First-principles data

formula	space group	case	functional	remark	formation energy [eV atom⁻¹]	observed
B2TaTi	No. 166	-	DFT-PBE	-	-0.52	-
S4SnV	No. 12	nanosheet, 1 ML	PET-OMat-S (machine-learned potential)	doubtful: it includes the strain energy of another functional's geometry	-0.53	-
AlGa5Ru6	No. 47	-	DFT (r2SCAN)	-	-0.39	-
BrHg2P	No. 160	-	PET-OMat-S (machine-learned potential)	-	-0.14	-
hexagonal Si2Ta	-	-	DFT-PBEsol	doubtful: it includes the strain energy of another functional's geometry	-0.57	formation enthalpy = -119.3 kJ/mol, or -0.4122 eV/atom (298 K)
Ca3As2O8	R-3m	-	PBEsol+D3(BJ)	-	-2.32	Ca3As2O8 (R3c): formation enthalpy = -2.6299 eV/atom (single crystal, 298 K)
MoSnTe8Zr2	No. 10	-	MACE-MPA-0 (machine-learned potential)	not the ground state; doubtful: it includes the strain energy of another functional's geometry	-0.49	-
zinc blende CdO	-	-	DFT (LDA)	-	-1.20	CdO (Fm-3m): formation enthalpy = -259.6 kJ/mol (298 K)